Calculated properties

Q: What does ωB97M-V/SMD//B3LYP-D4 with no outer waters give for the aqueous conversion of [MoO(H3SiO4)(OH)2(H2O)2] (distorted octahedral, doublet, ligand bound by 1 O, protonated at O ×3) to [MoO(H3SiO4)(OH)2(H2O)] (trigonal bipyramidal, doublet, ligand bound by 1 O, protonated at O ×3) (balanced by liquid water; ligand, in any protonation state: silicate) (remark: not checked against measurements)?
A: The standard ΔG at 25 °C is -6.1 kJ/mol.

Task: estimate the PBE0-D3(BJ)/SMD//B3LYP-D4 with no outer waters result for the aqueous conversion of [In(C3H4N2)2(OH)(H2O)3]²⁺ (octahedral, singlet, ligand bound by 2 ring N, protonated at ring N ×2) to [In(C3H4N2)2(OH)(H2O)2]²⁺ (trigonal bipyramidal, singlet, ligand bound by 2 ring N, protonated at ring N ×2) (balanced by liquid water; ligand, in any protonation state: imidazole) (remark: not checked against measurements).
Answer: standard ΔG at 25 °C 9.7 kJ/mol

Q: What does LC-ωPBE-D3(BJ)/SMD//B3LYP-D4 with no outer waters give for the aqueous conversion of [Hg(C6H5N3)(H2O)5]²⁺ (distorted octahedral, singlet, ligand bound by 1 ring N, protonated at ring N) to [Hg(C6H5N3)(H2O)3]²⁺ (seesaw, singlet, ligand bound by 1 ring N, protonated at ring N) (balanced by liquid water; ligand, in any protonation state: benzotriazole) (remark: not checked against measurements)?
A: The standard ΔG at 25 °C is -11.6 kJ/mol.

Task: estimate the LC-ωPBE-D3(BJ)/SMD//B3LYP-D4 with no outer waters result for the aqueous conversion of [Co(C2H3O2)3(H2O)3]⁻ (octahedral, quartet, ligand bound by 3 carboxyl O) to [Co(C2H3O2)3(H2O)]⁻ (octahedral, quartet, ligand bound by 5 carboxyl O) (balanced by liquid water; ligand, in any protonation state: acetate) (remark: not checked against measurements).
Answer: standard ΔG at 25 °C -20.5 kJ/mol

Q: What does ωB97M-V/SMD//B3LYP-D4 with no outer waters give for the aqueous conversion of [In(C6H5N3)2(H2O)4]³⁺ (octahedral, singlet, ligand bound by 2 ring N, protonated at ring N ×2) to [In(C6H5N3)2(H2O)5]³⁺ (pentagonal bipyramidal, singlet, ligand bound by 2 ring N, protonated at ring N ×2) (balanced by liquid water; ligand, in any protonation state: benzotriazole) (remark: not checked against measurements)?
A: The standard ΔG at 25 °C is 19.1 kJ/mol.

Task: estimate the r2SCAN-D4/SMD//B3LYP-D4 with no outer waters result for the aqueous conversion of [Ag(C3H2O4)2]³⁻ (linear, singlet, ligand bound by 2 carboxyl O) to [Ag(C3H2O4)2]³⁻ (seesaw, singlet, ligand bound by 4 carboxyl O) (ligand, in any protonation state: malonate) (remark: not checked against measurements).
Answer: standard ΔG at 25 °C 5.6 kJ/mol

Q: What does ωB97M-V/SMD//B3LYP-D4 with no outer waters give for the aqueous conversion of [Fe(NO3)2(H2O)3] (pentagonal bipyramidal, quintet, ligand bound by 4 O) to [Fe(NO3)2(H2O)4] (octahedral, quintet, ligand bound by 2 O) (balanced by liquid water; ligand, in any protonation state: nitrate) (remark: not checked against measurements)?
A: The standard ΔG at 25 °C is 14.6 kJ/mol.

Task: estimate the r2SCAN-D4/SMD//B3LYP-D4 with no outer waters result for the aqueous conversion of [Au(C10H13N2O8)(OH)]³⁻ (linear, singlet, ligand bound by 1 carboxyl O, protonated at amine N) to [Au(C10H12N2O8)]³⁻ (linear, singlet, ligand bound by 2 carboxyl O) (balanced by liquid water; ligand, in any protonation state: ethylenediaminetetraacetate) (remark: not checked against measurements).
Answer: standard ΔG at 25 °C 14.3 kJ/mol